Computed values

| Formula | Symmetry | Functional | Remark | Calculated band gap [eV] |
|---|---|---|---|---|
| Co1 La4 O8 | Cmmm | HSE06 | - | 2.55 |
| Br2 F2 Sn1 | C2/c | r2SCAN+rVV10 | - | 2.85 |
| O19 Os6 Sr4 | I23 | r2SCAN | without spin-orbit coupling | 0.18 |
| Ag1 F1 Sr1 Te1 | P4/nmm | G0W0 with spin-orbit coupling | - | 2.38 |